[r2SCAN+rVV10] zinc-blende InSb in F-43m, interstitial N: distance from the N atom to its nearest neighbour, Sb (charge +1) = 2.07 Å, distance from the N atom to its nearest neighbour, Sb (charge 0) = 2.04 Å